DFT results

Within r2SCAN+rVV10, trigonal Y2Se [P-3m1, trigonal] is found to have a σ_abs/V for a small spherical nanoparticle in water at λ = 400–700 nm of 20 μm²/μm³ and a σ_abs/V for a small spherical nanoparticle in water at λ = 700–1350 nm of 8.6 μm²/μm³.
Within DFT (r2SCAN), cubic Sn6Rh7Ca4 [Im-3m, cubic] is found to have a σ_abs/V for a small spherical nanoparticle in water at λ = 400–700 nm of 19 μm²/μm³ and a σ_abs/V for a small spherical nanoparticle in water at λ = 700–1350 nm of 5.5 μm²/μm³.
tetragonal Pd12La3Ca [P4/mmm, tetragonal] was studied in DFT (r2SCAN), where its σ_abs/V for a small spherical nanoparticle in water at λ = 400–700 nm equals 10 μm²/μm³ and its σ_abs/V for a small spherical nanoparticle in water at λ = 700–1350 nm equals 5.9 μm²/μm³.
trigonal Sn6PtNi2 [P-31m, trigonal] was studied in DFT (r2SCAN), where its σ_abs/V for a small spherical nanoparticle in water at λ = 400–700 nm equals 12 μm²/μm³ and its σ_abs/V for a small spherical nanoparticle in water at λ = 700–1350 nm equals 3.5 μm²/μm³.